DFT results

Task: estimate the r2SCAN+U result for Li₂Cr(AsO₄)(CO₃) (P2₁/m, No. 11).
Answer: heat of formation -1.9 eV atom⁻¹